Task: estimate the r2SCAN meta-GGA result for tantalum substituted for copper at the (101)[010] symmetrical tilt grain boundary in theta-CuAl2 (substitutional at a Cu site 1.3 Å from the GB plane, one solute per 0.92 nm²) (remark: not checked against measurements; a lower structure of the clean boundary exists; the solute relaxes over 1 Å off that site).
Answer: segregation energy from substitutional solution in the CuAl2 bulk (negative when the solute is bound) -0.72 eV